## reaction Mo(N(CH3)2)4(g) + 2 SiH3N(CH3)2(g) → MoSi2(s) + 6 CH3NCH2(g) + 6 H2(g)
ωB97M-V with measured sublimation enthalpies and rev-vdW-DF2's formation energy of the solid results
remark: this method missed its lab check
ΔHr at 298 K: 3.01 eV

## the reaction Mo(HBr)N* → MoN* + HBr* on Mo/N-terminated β-Mo2N(001)
harmonic transition-state theory on rev-vdW-DF2 results
remark: this method missed its lab check on barriers
log10 of the forward rate constant in s⁻¹ at 200 °C: 10.1
log10 of the forward rate constant in s⁻¹ at 300 °C: 10.5
log10 of the forward rate constant in s⁻¹ at 400 °C: 10.8
300 °C reverse rate constant per site at unit coverages, log10(k/s⁻¹): 12.3

## aqueous-phase reaction of HCl with Si(SiH3)F2-SiH3 (Si cluster model) that breaks the Si-Si bond, 3 further explicit waters, etchant at 1 mol/L, its parts already together, associative path
r2SCAN-D4/SMD//B3LYP-D4 results
remark: this method missed its lab check
reactant-complex free energy at 25 °C, referenced to the free reactants: 15.1 kJ mol⁻¹
free energy ΔG of the reaction intermediate referenced to infinitely separated reactants (adduct, 25 °C): 27.1 kJ mol⁻¹
ΔG‡ of TS2 for Si–Si scission with 2 H transfers at 25 °C, measured from the separated reactants: 115.9 kJ mol⁻¹
G(product complex) − G(separated reactants) at 25 °C: -62.8 kJ mol⁻¹

## a-HfO2 with a surface OH coverage of 6.7 per nm², reaction O-[C3H9Si]* + Hf(NMe2)4 → O-Hf(NMe2)3* + [C3H9Si]NMe2 (Hf(NMe2)4 = tetrakis(dimethylamido)hafnium) at a full inhibitor layer of hexamethyldisilazane (bound by SiMe3(NHSiMe3) + H* → SiC3H9* + SiC3H11N; 2.5 per nm²), 1.19 nm² cell
HSE06-D3(BJ)//r2SCAN+rVV10 results
remark: not checked against measurements; an unconfirmed saddle; one patch of a glass that a learned potential made; other bonds change too
ETS relative to the separated reactants: 0.89 eV
activation barrier relative to the adsorbed state: 1.81 eV

## SiO* → O* + Si* on Al-terminated Al3Ti(110)
optB88-vdW//rev-vdW-DF2 results
remark: the same calculation in rev-vdW-DF2 missed its lab check; no saddle, as the path falls straight to the products; the top lies below the separated reactants or products
forward barrier on the proposed reaction coordinate, measured from the adsorbed reactant: -0.06 eV
maximum energy along the proposed reaction path, relative to the gas-phase reactant: -2.61 eV

## amorphous indium gallium oxide with an atomic In:Ga ratio of 1:1, O atom (bonded to 2 In and 1 Ga; 3.46 Å from the defect) at interstitial H (charge -1; as H on metal; nearest metals Ga at 1.6 Å, In at 1.8 Å, Ga at 3.3 Å, In at 3.3 Å and In at 3.5 Å)
DFT (r2SCAN) results
remark: not checked against measurements; a learned potential made the glass; usually not the lowest form at this charge; includes a lasting rearrangement of the glass; without the cell's charged background, about 0.2 eV higher per unit of positive charge; with the core hole its sign may differ
O 1s XPS binding energy shift (initial-state approximation) referenced to the mean of all O sites in the defect-free film: -0.53 eV
ΔEB(O 1s, initial state) with respect to the same site in the defect-free cell: -0.15 eV

## gas-phase reaction TaMe3 → TaMe2 + Me
PBE0-D3(BJ) results
remark: a ground state's spin is unsure
Ta-C bond length to the leaving ligand in the reactant: 2.116 Å
total Wiberg-Mayer bond order to the leaving ligand: 0.96
reciprocal of the compliance constant of the bond that breaks: 214 N/m
atoms-in-molecules (AIM) charge on the leaving ligand in the reactant: -0.51 e
vertical electronic dissociation energy (unrelaxed fragments): 358 kJ mol⁻¹

## wurtzite-type GaN with magnesium substituted on 25% and germanium on 25% of the cation sites, stress-free, one quasi-random Ga24Mg12Ge12N48 cell
DFT (LDA) results
remark: not checked against measurements
open-circuit longitudinal sound velocity along the c axis: 7.98 km s⁻¹

## two-atom system of uncharged Pt and Bi in free space, lowest electronic state found, classical scattering by the repulsive part of the potential, by centre-of-mass energy
scalar-relativistic ωB97M-V results
remark: not checked against measurements
momentum-transfer cross section at 100 eV: 6.16 Å²
momentum-transfer cross section at 300 eV: 4.14 Å²
momentum-transfer cross section at 1000 eV: 2.44 Å²
momentum-transfer cross section at 3000 eV: 1.41 Å²

## diamond cubic Si (space group Fd-3m), Au on Si's site next to interstitial H, charge -1, spin 1/2, about C1 symmetry
DD-PBE0 on HSE06 geometries results
combined contribution of all gold atoms to the net spin magnetisation: 0.15 electrons
combined contribution of all hydrogen atoms to the net spin magnetisation: 0.02 electrons
combined contribution of all silicon atoms to the net spin magnetisation: 0.83 electrons

## fluorine-passivated wurtzite ZnO(10-10) with 11.9 fluorine atoms per nm², ligand transfer F* + Al(CH3)3 → CH3* + AlF(CH3)2, which hands CH3 to a top Zn atom (originally bonded to 4 F and 1 O; already with 1 CH3 in place of as many F; already 4.5 Å from its original site), 1.34 nm² cell
r2SCAN+rVV10 results
remark: not checked against measurements; the surface is metastable, as it has a lower form
E_ads before reaction (negative = bound): -1.89 eV
reaction energy at infinite separation of both reactants and products: -0.38 eV
ΔE_rxn (separated reactants → adsorbed products, before desorption): -1.07 eV
desorption energy of the product molecule: 0.69 eV

## clean α-Al2O3(0001) surface, Al atom (bonded to O and 2 C, and to 3 O of the surface) of intact adsorbed AlMe2(OiPr), coverage 0.73 per nm²
PBEsol ΔSCF on r2SCAN+rVV10 geometries results
remark: its lab check passed, but had no case like this; its calibration, in a metal, may not carry over; at best metastable, as a reacted form is lower
Al 2p3/2 core ionization energy (relative to the vacuum level of the surface with no adsorbate, calibrated using one experimental peak): 79.67 eV

## alpha-Si3N4 (space group P31c), Re on Si's site, on the 6c site with 4 N neighbours at a mean 1.74 Å
DFT (r2SCAN) results
rhenium Bader net charge at a total defect charge of +2: 2.30 e
rhenium Bader net charge at a total defect charge of +1: 2.10 e
rhenium Bader net charge at a total defect charge of 0: 1.78 e
rhenium Bader net charge at a total defect charge of -1: 1.41 e

## the gas-phase reaction CH3NHCHCH2 → CH3NCHCH2 + H
PBE0-D3(BJ) results
remark: not checked against measurements
enthalpy change for the reaction at 298 K: 346.1 kJ mol⁻¹
reaction entropy ΔS at T = 298 K and p = 1 bar: 112 J/(mol K)

## gas-phase reaction HfF4 → HfF3 + F
a collision-limit estimate on ωB97M-V//PBE0-D3(BJ) results
remark: not checked against measurements
log10 of the upper limit to the high-pressure-limit rate constant (s⁻¹) at 200 °C: -55.8
log10 of the upper limit to the high-pressure-limit rate constant (s⁻¹) at 300 °C: -43.0
log10 of the upper limit to the high-pressure-limit rate constant (s⁻¹) at 400 °C: -34.1

## O on Se's site in free-standing monolayer 1T-PtSe2
rev-vdW-DF2 results
remark: not checked against measurements
uncharged-defect formation energy (μ from O2 gas and solid Se): 0.20 eV